Al3GaNAs3 (Cm); PBE; mean shortest distance from Ga to any other atom 2.105 angstrom; mean shortest distance from Al to any other atom 1.946 angstrom
Mn$_2$RuPtP$_2$(100) (Pmn2$_1$), 3.6 Å slab; PBEsol; average nearest-neighbor distance 2.385 angstrom; slab thickness between the outermost nuclei 2.318 angstrom; minimum distance between any two atoms 2.299 angstrom
InAlPSb(11$\bar{2}$0) (P3m1), 8.5 Å slab; PBE+D3; valence band maximum below the vacuum level 4.73 eV
Al$_4$PAs$_3$ (Amm2), neutral phosphorus-on-arsenic antisite (P$_{As}$) (site 2 of 2), simulation box of 64 atoms; PBEsol; mean outward NN displacement Δr around the defect -0.063 angstrom; displacement d$_{max}$ of the most displaced host atom 0.063 angstrom